{"formula": "Fe2Ni", "sg": "Cmcm, #63", "xc": "DFT-PBEsol", "V/N [Å³/atom]": 10.9}